Li4PH in C2/c, neutral H vacancy, 24-atom cell by HSE06 → computed largest E_g near the Fermi energy 0.515 eV, computed E_LUMO − E_HOMO 0.515 eV, net spin magnetic moment per cell 0.999 Bohr magnetons, largest atomic spin magnetic moment 0.037 Bohr magnetons
bismuth phosphide in R3m, (11-20)-oriented surface, 6.1 Å slab by SCAN (remark: doubtful: it includes the strain energy of another functional's geometry) → surface energy σ 0.58 J m⁻²
SnSi3 in C2, neutral Sn vacancy, 32-atom cell, Si-rich by MACE-MPA-0 (machine-learned potential) → ΔE_f 2.11 eV
CuAl4 in Immm, (010) surface, 7.7 Å film by PW91 (remark: doubtful: it includes the strain energy of another functional's geometry) → surface energy σ 0.93 J m⁻²
rock salt scandium mononitride in Fm-3m, (001)-oriented surface, 6.8 Å slab by WC → surface energy σ 1.36 J m⁻²
beta-diplatinum silicide by LAK (remark: doubtful: it includes the strain energy of another functional's geometry) → ΔE_f -0.60 eV per atom; vs measured: Pt2Si (I4/mmm): formation enthalpy -213 kJ/mol, or -0.737 eV/atom (298 K)
PZT 50/50 in I4mm by PBE → computed largest E_g near the Fermi energy 2.120 eV, computed E_LUMO − E_HOMO 2.120 eV
LaYO3 in R32, (10-10) surface, 6.9 Å film by WC → computed direct band gap 3.224 eV
HgMg2S2Se in P3m1, Br(Se), 1 of 4 replaced by SevenNet-0 (machine-learned potential) → substitution energy -0.64 eV
SrCuP (strontium copper phosphide) in P6_3/mmc, neutral V(Cu), 24 atoms per supercell by PBE+D3 (remark: doubtful) → density of states within about 0.4 eV of the Fermi energy 0.172 states/eV per atom
MoSeTe in P-3m1, freestanding sheet, 1-layer-thick film by GLLB-SC (remark: doubtful) → electron effective mass m* 0.65 m0
VWSi4 (vanadium tungsten silicide) in Cmmm, (010)-oriented surface, 11.7 Å slab by optB88-vdW (remark: doubtful: it includes the strain energy of another functional's geometry) → surface energy σ 2.26 J m⁻²
CRe2SiY in Cmcm by RPBE → density of states within about 0.4 eV of the Fermi energy 0.515 states/eV per atom
hcp Zn in P63/mmc, (10-10) surface, 11.5 Å film by PBE → surface energy σ 0.55 J m⁻²; vs measured: Zn (P63/mmc): mean surface energy 0.83 J/m² (at melting point)
MgCd2S3 in Imm2, (010) surface, 6.1 Å film by r²SCAN → surface energy σ 0.52 J m⁻²
InGa6AlN8 (indium gallium aluminum nitride) in P-42m, neutral V(Ga) (site 2 of 3), 32 atoms per supercell by PBE (remark: doubtful: the moment doesn't fit the electron count, so bands are partly filled on this k-mesh) → net spin magnetic moment per cell 1.659 Bohr magnetons, largest atomic spin magnetic moment 0.422 Bohr magnetons